First-principles data

CuAl2-type CuIn2 | GAM | V/N 20.8 Å³/atom
Nb2S11SeTa2 (#6) | r2SCAN+D3(BJ) | V/N 18.8 Å³/atom
AlGa3SeTe5 (#8) | PET-OMAD-S (machine-learned potential) | V/N 29.7 Å³/atom
O4Pb3Sr (#65) | MACE-MPA-0 (machine-learned potential) | V/N 18.2 Å³/atom
LiSSb (#11) | PET-MAD-S 1.6 (machine-learned potential) | V/N 23.8 Å³/atom
FeCoPt6Ni6 (Cm) | PBEsol | V/N 12.8 Å³/atom
WTiSiC3 (P3m1) | r2SCAN | V/N 12.1 Å³/atom
Fe2O8Ti3 (#12) | PBEsol | V/N 10.6 Å³/atom
Ag2CuSSe3Ta (#8) | PET-OMat-S+D3(BJ) (machine-learned potential) | V/N 25.4 Å³/atom
FePd6Zn5 (#12) | r2SCAN | V/N 13.9 Å³/atom
Br2Mg2Se (#12) | PET-OMAD-S+D3(BJ) (machine-learned potential) | V/N 22.6 Å³/atom
MoNbSe4 (#8) | rev-vdW-DF2 | V/N 21.0 Å³/atom